Calculations on a Ga atom (bonded to 5 O; 2.63 Å from the defect) at interstitial H (charge +1; as a hydroxyl; nearest metals In at 2.6 Å, Ga at 2.6 Å, In at 3.0 Å, Ga at 3.0 Å and Zn at 3.5 Å) in amorphous InGaZnO4 of low density (5.53 g/cm³) with HSE06 on r²SCAN geometries (remark: such values missed their lab check; a learned potential made the glass; includes a lasting rearrangement of the glass) yield a ⁷¹Ga quadrupolar coupling constant C_Q of -18.7 MHz.